First-principles data

Li₅F₃Cl₂ (#166) by PBEsol -> calculated energy band gap 4.6 eV
MgZnO₂ (magnesium zinc oxide) (#31), biaxial ε∥ = +2%, (001) plane by PBE+D3(BJ) -> calculated energy band gap 1.9 eV; vs measured: Mg0.5Zn0.5O (alloy): band gap 4.5 eV (film, metastable solid solution)
WSSe, sheet by PBE (remark: doubtful) -> ionisation energy 5.8 eV
Ti₃SiO₄ (#44) by vdW-DF-cx -> density of states within about 0.2 eV of the Fermi energy 0.372 states/eV per atom